Simulation summary

crystal, symmetry, case, functional, remark, result
BeCdO2, I-42d, at 1.5 GPa, r²SCAN, -, theoretical energy band gap 1.9 eV
NaICl2, C2/c, -, GGA-PBEsol, -, bulk elastic modulus 13 GPa
Ru2W2CN, I-4m2, -, WC, -, density of states within about 0.2 eV of the Fermi energy 0.867 states/eV per atom
Ba2Ir, P63mc, -, LDA, -, density of states within about 0.2 eV of the Fermi energy 0.690 states/eV per atom
YTlSSe, P-6m2, -2.4% [0001] uniaxial strain, LC-ωPBE, -, theoretical energy band gap 5.9 eV
Al2Se5, I4/m, -, PBEsol+D3(BJ), doubtful, hole eff. mass (directional harmonic avg.) 3.128 m0
Ag2HgSnS2Te2, Fmm2, -, r²SCAN, -, average volume per atom 29 Å³/atom
CoPt2, Immm, at the lattice parameters of RhPt2, PBEsol+DMFT, -, maximum long-time d-shell magnetic moment in the paramagnetic phase 1.603 μ_B; instantaneous d-shell moment (maximum over sites) 1.931 μ_B; ratio of the quasiparticle effective mass to the band mass 2.912